{"compound": "Mg2ZnSeS2", "space_group": "Cmc21", "method": "r2SCAN", "1D u_rms(Mg) at 0 K [Å]": 0.060, "1D u_rms(Zn) at 0 K [Å]": 0.049, "1D u_rms(Se) at 0 K [Å]": 0.044, "1D u_rms(S) at 0 K [Å]": 0.053}
{"compound": "CoTiTeO6", "space_group": "P-31c", "system": "at T = 600 K", "method": "r2SCAN+U", "lattice contribution to the thermal conductivity parallel to a [W/(m K)]": 3.5, "lattice thermal conductivity along the b axis [W/(m K)]": 3.5, "κL along c [W/(m K)]": 2.9}